Q: What does DFT (LDA) give for a V_Al^0 center in hexagonal BaAlBO3F2 [P63/m, #176] (48-atom cell, from the pure elements) (remark: doubtful: it includes the strain energy of another functional's geometry)?
A: The energy of formation is 13.6 eV.

Q: What does DFT-PBEsol give for an Au_K^0 center (site 3 of 3) in monoclinic CsK3Au2Sb2 [Pm, #6] (32-atom cell, from the pure elements)?
A: The energy of formation is 0.7 eV.

Task: estimate the DFT-r2SCAN result for a Li_i^0 center in triclinic Li2TlMnBr6 [P-1, #2] (30-atom cell, from the pure elements).
Answer: energy of formation -2.8 eV

Q: What does DFT-PBEsol give for a neutral Zr vacancy in Zr2C [P-3m1] (27-atom cell, C-rich)?
A: The energy of formation is 3.9 eV.